{"formula": "orthorhombic PdCo", "sg": "Pmmn", "case": "+0.75% biaxial strain in the (010) plane", "xc": "PET-OMat-S (machine-learned potential)", "cell volume per atom [Å³ per atom]": 13.4}